Calculated properties

formula, space group, method, volume [Å³ per atom]
CoCeSi, P4/nmm, CHGNet 0.3.0 (machine-learned potential), 18.1